Calculated properties

With DFT-PBEsol, we obtain for Au3CuSn4 (space group P2/m) a density of electronic states g(E) within roughly 0.2 eV on either side of the Fermi level of 0.332 states/eV per atom.

With DFT (r2SCAN), we obtain for ZrMo3N4 (space group P-3m1) (at 3 GPa) a density of electronic states g(E) within roughly 0.2 eV on either side of the Fermi level of 0.367 states/eV per atom.

With DFT-PBE, we obtain for MnRuPt3Ni3 (space group P4mm) (under biaxial strain of +3% in the (001) plane, other dimensions fixed) a density of electronic states g(E) within roughly 0.2 eV on either side of the Fermi level of 1.107 states/eV per atom, a spin polarization around the Fermi energy of -17.27 %, a highest spin magnetic moment among all atomic sites of 3.745 Bohr magnetons, a ΔE vs. the undeformed cell of 29.70 meV atom⁻¹ and an average of the two in-plane principal stresses (tension taken as positive) of 11.02 GPa.

Calculations on EuSe (space group Fm-3m) with DFT (LDA) (remark: doubtful) yield a density of electronic states g(E) within roughly 0.2 eV on either side of the Fermi level of 0.755 states/eV per atom and a spin polarization around the Fermi energy of 80.88 %.

With revPBE, we obtain for RuAl (space group P4/mmm) (on the lattice of RuNi) a density of electronic states g(E) within roughly 0.2 eV on either side of the Fermi level of 1.010 states/eV per atom and a ⟨vF⟩ of 5.015 10⁵ m/s.

With DFT-PBE, we obtain for GaBAsSb (space group Pmm2) (+3% uniaxial strain along [100]) (remark: doubtful) a density of electronic states g(E) within roughly 0.2 eV on either side of the Fermi level of 0.053 states/eV per atom.

With DFT-PBEsol, we obtain for B2 ZnY a density of electronic states g(E) within roughly 0.2 eV on either side of the Fermi level of 1.142 states/eV per atom, a ⟨vF⟩ of 2.912 10⁵ m/s, an intraband plasma frequency ωp (isotropic average) of 4.132 eV and a directionally averaged resistivity–mean free path product of 10.25 10⁻¹⁶ Ω m².

With DFT-PBE, we obtain for LiHf5 (space group P-62m) a density of electronic states g(E) within roughly 0.2 eV on either side of the Fermi level of 1.170 states/eV per atom.

With WC, we obtain for Hf2ZrC3 (space group I4/mmm) a density of electronic states g(E) within roughly 0.2 eV on either side of the Fermi level of 0.139 states/eV per atom.

Calculations on In2BNAs2 (space group P3m1) (at 4.5 GPa) with DFT (LDA) yield a density of electronic states g(E) within roughly 0.2 eV on either side of the Fermi level of 0.380 states/eV per atom.

Calculations on Zr2InB (space group P63/mmc) (+4.5% shear strain between [11-20] and [1-100]) with DFT-PBEsol yield a density of electronic states g(E) within roughly 0.2 eV on either side of the Fermi level of 0.734 states/eV per atom, a ΔE vs. the undeformed cell of 7.512 meV atom⁻¹ and a σ_shear of 2.643 GPa.

Calculations on Zr2FeNi3 (space group R-3m) with DFT-PBEsol yield a density of electronic states g(E) within roughly 0.2 eV on either side of the Fermi level of 1.110 states/eV per atom and a spin polarization around the Fermi energy of -32.90 %.